Calculated properties

CoCu (space group Pm-3m); MEAM (force field) (remark: without LO-TO splitting); highest zone-center phonon 244 cm⁻¹